isolated neutral Ti–Cs diatomic system, lowest electronic state found, head-on collision, by centre-of-mass energy by scalar-relativistic MP2 (remark: not checked against measurements) => r_min at 3000 eV 0.4325 Å
wurtzite GaN (No. 186), silicon–nitrogen complex (Si(Ga)–N(i)), charge 0, Cs symmetry, local vibrational mode: the highest of 11 by RPBE at r2SCAN's lattice => harmonic vibrational frequency 1143 cm⁻¹
amorphous HfO2 film surface with an areal OH density of 6.7/nm², reaction HfCl4 → HfCl3* + Cl* at a full inhibitor layer of aniline (bound by aniline + OH* → C6H6N* + H2O; 4.2 per nm²), 1.19 nm² cell, gas at 10 Pa by transition-state theory on HSE06-D3(BJ)//r2SCAN+rVV10 (remark: not checked against measurements; an unconfirmed saddle; one patch of a glass that a learned potential made; other bonds change too; with estimated vibrations) => decadic logarithm of the rate coefficient in s⁻¹ for reaction out of the adsorbed state at 250 °C -5.8
TiN(001)/m-HfO2(010)/TiN(001) stack with 7.5 extra O atoms per nm², O atom (bonded to 3 Hf at 2.00 to 2.12 Å; 4.4 Å into the monoclinic HfO2(010) from the electrode's outer plane) in a stack by r2SCAN ΔSCF (remark: atoms' shifts narrowly missed their lab check; one small model of the interface; the shift's zero is unsure by a few tenths of an eV) => O 1s binding energy shift relative to the average in monoclinic HfO2(010) at 3 to 5.5 Å from the metal -0.28 eV
product complex of the gas-phase ligand exchange Ti(N(CH3)2)4 + Si2H6 → TiH(N(CH3)2)3 + CH3N(CH3)SiH2SiH3, singlet by ωB97X-D3(BJ) => Si–N distance (bond formed in the reaction) 1.82 Å, MBO(Si–N) for the bond formed during the reaction 0.83
clean (001) surface of C54-TiSi2, reaction [C5H4N]* + Hf(NMe2)4 → NMe2* + [C5H4N]Hf(NMe2)3* (Hf(NMe2)4 = tetrakis(dimethylamido)hafnium) at a full inhibitor layer of pyridine (bound by pyridine → C5H4N* + H*; 3.8 per nm²), 1.57 nm² cell, gas at 10 Pa by transition-state theory on r2SCAN+rVV10 (remark: not checked against measurements; from a constrained structure, not a true saddle; the final products' energy is unknown; the slab has a lower form; with estimated vibrations) => log₁₀ of the net reaction rate per surface site (s⁻¹) at 150 °C, side reactions ignored -40.8, log₁₀ of the net reaction rate per surface site (s⁻¹) at 250 °C, side reactions ignored -34.4, log₁₀ of the net reaction rate per surface site (s⁻¹) at 350 °C, side reactions ignored -30.0
In(NMe2)3 adsorbed on hydroxylated β-Ga2O3(010), with 5.8 terminal OH and 5.8 bridging OH per nm², coverage 0.73 per nm², intact by HSE06-D3//r2SCAN+rVV10 (remark: not checked against measurements; counts from the monomer, though the vapour can be largely dimers; at best metastable, as a reacted form is lower in r2SCAN+rVV10; a bond of the surface opens) => binding energy to the surface (negative if bound) -2.45 eV
amorphous SiO2 film surface with an areal OH density of 4.1/nm², reaction O-H* + MoCl5 → O-MoCl4* + HCl at a full inhibitor layer of 2,2,6,6-tetramethyl-3,5-heptanedione (enol) (bound by Hthd + OH* → C11H19O2* + H2O; 1.4 per nm²), less one molecule per cell,, 1.45 nm² cell, gas at 10 Pa by transition-state theory on optB88-vdW//r2SCAN+rVV10 (remark: not checked against measurements; from a constrained structure, not a true saddle; one patch of a glass that a learned potential made; the products lie above the transition state; the slab has a lower form; with estimated vibrations) => log₁₀ of the net reaction rate per surface site (s⁻¹) at 250 °C, side reactions ignored 4.1, log₁₀ of the net reaction rate per surface site (s⁻¹) at 400 °C, side reactions ignored 4.1, log₁₀ of the net reaction rate per surface site (s⁻¹) at 550 °C, side reactions ignored 3.9
the gas-phase dissociative ionization e⁻ + nPrNH2 → CH3CH2CH2NH + H⁺ + 2 e⁻, parent molecule: propylamine by CCSD(T)//ωB97X-D3(BJ) => thermodynamic energy threshold E_thr at 0 K 17.80 eV
PH3 adsorbed on fluorinated bixbyite In2O3(111), with 3.4 bridging F per nm², coverage 0.56 per nm², intact by r2SCAN+rVV10 => net atoms-in-molecules (Bader) charge on the adsorbate 0.17 e, adsorption-induced vacuum level shift -0.43 eV
clean Si(100)-p(2×2) buckled-dimer surface after addition of 1.7 HBr per nm², recoil ejection of Br from the surface, kick along the outward normal to the Br atom, which has 1 Br-Si bond to the surface and is outermost, 1.18 nm² cell at 0 K by HSE06 on r2SCAN geometries (remark: the same calculation in r2SCAN missed its lab check on differences between elements' cohesive energies) => unrelaxed binding energy of Br (cost of removal as a neutral atom, all atoms fixed) 3.60 eV
2L WSe2 (R-type, AbA BcB → AbA CaC sliding), at -4% biaxial strain, sites lettered from the bottom, anions in capitals by LDA (remark: not checked against measurements; the LDA lacks long-range dispersion) => interlayer binding energy 12.06 meV/Å^2
Fe (No. 229), nitrogen interstitial (N(i)), ferromagnetic, most stable site, N next to 6 Fe, N taken from N2 gas by RPBE (remark: this method missed its lab check on heats of solution) => E_sol (no ZPE) 0.32 eV, zero-point-corrected energy of solution ΔE_sol 0.34 eV
Pd2Si (P-62m), F trapped at a vacancy of Pd, the lowest of the inequivalent Pd sites by r2SCAN (remark: not checked against measurements) => log10 of the vacancy concentration per host atom required to trap 50% of the F at 100 °C -13.1, log10 of the vacancy concentration per host atom required to trap 50% of the F at 400 °C -7.7, log10 of the vacancy concentration per host atom required to trap 50% of the F at 800 °C -5.2
alpha-Al2O3, tantalum incorporated on the aluminum sublattice (TaAl), charge +2, no free-carrier scattering, 1e20 defects/cm³, averaged over directions by HSE06 (partly with r2SCAN force constants) + T-matrix and Boltzmann transport (remark: the same calculation in r2SCAN missed its lab check on dopants that give free carriers; the defect's scattering is probably a little low; may not be converged in the phonon mesh) => κ_lat at 300 K with boundary scattering (L = 20 nm) 10.2 W m⁻¹ K⁻¹, κ_lat at 300 K with boundary scattering (L = 100 nm) 14.9 W m⁻¹ K⁻¹, κ_lat at 300 K with boundary scattering (L = 1000 nm) 20.3 W m⁻¹ K⁻¹
In-deficient site (V_In) with added H close to the a-HfO2/a-In3GaZn2O8 interface, 3.2 Å into the amorphous In3GaZn2O8 from interface 1 by r2SCAN (remark: one site in one model; one charge is only metastable; the glass itself may hold the carrier; includes a wider rearrangement of the stack; the same calculation in HSE06 missed its lab check) => trap energy E_T − E_V for the +2/+1 transition, with respect to the a-In3GaZn2O8 valence band -0.07 eV, trap energy E_T − E_V for the +1/0 transition, with respect to the a-In3GaZn2O8 valence band -0.26 eV